DFT results

r2SCAN predicts that orthorhombic Hf2O12V2W (space group Pbcn) has a volume of 17.4 Å³ per atom.
r2SCAN predicts that tetragonal CdCuHgInTe4 (space group I-4) has a volume of 32.8 Å³ per atom.